Simulation summary

[PBEsol] ordered K0.75Rb0.25TaO3 (space group C2, #5) (remark: doubtful): electron band mass = 2.72 m_0
[PBE] theta-aluminium oxide (001), 22.0-Å-thick slab: conduction band minimum below the vacuum level = 3.68 eV [lab value: Al2O3 (amorphous): electron affinity 3 eV]
[r2SCAN] B11 TiAg (110) (space group P4/nmm, #129), 8.1-Å-thick slab: workfunction = 3.97 eV
[PBE] ordered CsIn0.5Al0.5Br2Cl (space group I4/mmm, #139): calculated energy band gap = 2.33 eV
[PBEsol] hcp Ag (space group P63/mmc), (0001) surface, 11.7 Å film: ⟨dNN⟩ = 2.858 Å, slab thickness between the outermost nuclei = 9.316 Å, minimum interatomic distance = 2.857 Å
[PBEsol] V-Mn-Fe compound V2MnFe (space group P4/mmm, #123), neutral antisite Fe on the vanadium sublattice, 32-atom supercell: average nearest-neighbor outward relaxation at the defect site = 0.025 Å, largest host-atom relaxation distance = 0.057 Å
[r2SCAN+rVV10] GeBiSbTe4 (space group R3m, #160), neutral Te vacancy defect (next to 3 Ge and 3 Sb), 28-atom supercell: average nearest-neighbor outward relaxation at the defect site = -0.066 Å, largest host-atom relaxation distance = 0.244 Å
[r2SCAN] ordered Si0.25Ge0.75 (space group P-4m2, #115), neutral Si vacancy defect, 32-atom cell, Si-rich growth conditions: energy of formation = 3.15 eV
[AM05] Co-Pt compound CoPt (space group Pmma, #51), (001)-oriented surface, 18.2-Å-thick slab: net magnetic moment μ = 1.16 μB per atom
[HSE06@PBE] ordered In0.5Al0.5P0.75As0.25 (space group Amm2, #38): calculated max. energy gap near EF = 1.924 eV, calculated HOMO-LUMO energy gap ΔEHL = 1.924 eV
[PBE] zinc-blende cadmium(II) sulfide (space group F-43m, #216), Se at the S position, substitution level 1/16: calculated max. energy gap near EF = 0.991 eV, calculated HOMO-LUMO energy gap ΔEHL = 0.991 eV [lab value: undoped CdS (sphalerite, F-43m): band gap 2.4 eV]
[PBEsol] Bi2FeAlO6 (bismuth iron aluminum oxide) (space group R3, #146), neutral Fe vacancy defect, 40-atom supercell (remark: not the ground state): total spin moment ms of the cell = 12 μB, largest atomic spin magnetic moment = 3.112 μB
[PBEsol] Rh-Co-Ni-Al compound Rh2CoNi2Al5 (space group C2/m, #12), (100)-oriented surface, 11.7-Å-thick slab: calculated energy band gap = 0.00 eV
[r2SCAN] HfWO4 (hafnium tungsten oxide) (space group Cmmm, #65), Si at the W position, substitution level 1/4: density of states within about 0.4 eV of the Fermi energy = 0.407 states/eV per atom
[PBEsol] orthorhombic magnesium silicon nitride (100) (space group Pna21, #33), 5.3-Å-thick slab: conduction band minimum below the vacuum level = 2.50 eV
[vdW-DF-cx] ordered In0.75Ga0.25Sb (010) (space group Cm, #8), 4.6-Å-thick slab (remark: doubtful: it includes the strain energy of another functional's geometry): surface energy γ = 0.45 J m-2